First-principles data

PET-OMAD-S (machine-learned potential) run on tetragonal Pd₇Zn in #139 finished: atomic volume = 14.3 Å³ per atom
SOGGA run on tetragonal FeRh₄ in #87 (remark: not the ground state) finished: atomic volume = 13.0 Å³ per atom